First-principles data

PBE+D4 run on ZnCdSeTe [#25], -1% uniaxial strain along [010] finished: average electron effective mass = 0.07 mₑ